First-principles data

Crystal, Method, Remark, "Defect segregation energy, E_seg, from the Al3Sc bulk to the boundary (negative for attraction) [eV]"
diffusion of the pair of substitutional Cu and a vacancy on Al sites along the Σ3 (112)[1-10] symmetric tilt grain boundary in L12 Al3Sc, RPBE, not checked against measurements, -0.23